DFT results

Crystal, Space group, Functional, Mean atoms-in-molecules (AIM) basin volume for Ni [Å^3], Mean atoms-in-molecules (AIM) basin volume for Cr [Å^3], Mean atoms-in-molecules (AIM) basin volume for P [Å^3], Mean atoms-in-molecules (AIM) basin volume for Te [Å^3], Mean atoms-in-molecules (AIM) basin volume for O [Å^3]
NiCr₃P₆Te₂O₂₄, "P1, no. 1", r2SCAN+U, 8.9, 7.7, 2.9, 20.0, 15.0